| Formula | Space group | System | Functional | Remark | Result |
|---|---|---|---|---|---|
| pseudomorphic Zr on bare TiC(100) | - | - | r²SCAN+rVV10 | this method missed its lab check on wetting | energy per atom to add monolayer 1 from the unstrained bulk metal (negative if it wets) -0.12 eV; energy per atom to add monolayer 2 from the unstrained bulk metal -0.09 eV; energy per atom to add monolayer 3 from the unstrained bulk metal 0.09 eV; change in surface energy from the first monolayer, against the bulk metal -0.20 J/m²; binding energy per atom of the first monolayer against free atoms (positive if bound) 6.07 eV |
| hydroxylated monoclinic HfO2(-111) with 2.3 terminal and 2.3 bridging OH/nm² | - | reaction O-H* + SiMe2(NMe2)2 → O-SiMe2(NMe2)* + HNMe2 (first ligand exchange), 1.31 nm² surface cell | RPBE//r²SCAN+rVV10 | not checked against measurements; other bonds change too | reaction energy (from the separated reactants to the separated products) -0.54 eV; reaction energy (from the separated reactants to the adsorbed products, before desorption) -0.18 eV; desorption energy of the gaseous product -0.35 eV |
| isolated neutral Ne–Mn atom pair | - | spin-polarized (unrestricted), lowest state found | scalar-relativistic r²SCAN | - | expectation value of S² (0.4 Å apart) 0.77; expectation value of S² (0.45 Å apart) 3.75; expectation value of S² (0.5 Å apart) 3.75; expectation value of S² (0.6 Å apart) 3.75; expectation value of S² (0.7 Å apart) 3.76; expectation value of S² (0.8 Å apart) 3.76 |
| InGaZnO4 | P2/m | S on O's site, with its cations ordered, on the O site with 2 Ga + 2 Zn neighbours at a mean 2.03 Å, net spin 1 μB at charge +1 and 0 μB at charge 0, in a metastable form at charge 0 | HSE06 | one charge is never the lowest (negative U); such values missed their lab check | relaxation energy (charge +1, from the geometry of charge 0) 0.65 eV; Huang Rhys factor (charge +1, from the geometry of charge 0) 18; effective phonon energy (charge +1, along the +1/0 configuration coordinate) 27 meV; relaxation energy (charge 0, from the geometry of charge +1) 0.76 eV; Huang Rhys factor (charge 0, from the geometry of charge +1) 21; effective phonon energy (charge 0, along the +1/0 configuration coordinate) 29 meV |